DFT results

| formula | symmetry | functional | mean distance from Y to its 7 nearest neighbours [Å] | mean distance from Lu to its 7 nearest neighbours [Å] |
|---|---|---|---|---|
| Y₃LuSi₄ | Cm | r²SCAN | 2.993 | 2.982 |